Computed values

formula  symmetry  method  result
Ba₂ScSnO₆  Fm3̄m  SevenNet-l3i5 (machine-learned potential)  polycrystalline longitudinal sound velocity 6.068 km s⁻¹; isotropic aggregate V_S 3.343 km s⁻¹; Θ_D (elastic) 450.9 K
Cs₂HgTe  Fm3̄m  HSE06 hybrid DFT  average volume per atom 46.7 A^3/atom